Simulation summary

trigonal TiNbSiC (P-3m1, no. 164)
functional: r2SCAN+rVV10
atomic volume: 13.3 Å^3/atom

tetragonal ordered SnS0.25Se0.5Te0.25 (P4mm, no. 99)
functional: PBEsol
atomic volume: 27.2 Å^3/atom

rhombohedral AgFe2IO6 (R3, no. 146)
functional: SevenNet-0 (machine-learned potential)
atomic volume: 12.6 Å^3/atom

orthorhombic ordered In0.25Al0.75P (Amm2, no. 38), at a pressure of 1.5 GPa
functional: r²SCAN
atomic volume: 21.3 Å^3/atom